First-principles data

compound, symmetry, case, method, Br vacancy migration barrier along the lowest-energy path (HSE06) [eV]
monoclinic BiLi₃Br₆, C2/m, "ion: Br, by: vacancy, directions: 1", "a search for hops corrected in HSE06 (with a learned potential, which alone relaxed some or all structures)", 0.316
triclinic Bi₂RbBr₇, P1̄, -, "a search for hops corrected in HSE06 (with a learned potential, which alone relaxed some or all structures)", 0.288
orthorhombic rubidium lead bromide (RbPbBr₃), Cmcm, -, "a search for hops corrected in HSE06 (with a learned potential, which alone relaxed some or all structures)", 0.288
rhombohedral PbAgBr₃, R3c, -, "a search for hops corrected in HSE06 (with a learned potential, which alone relaxed some or all structures)", 0.081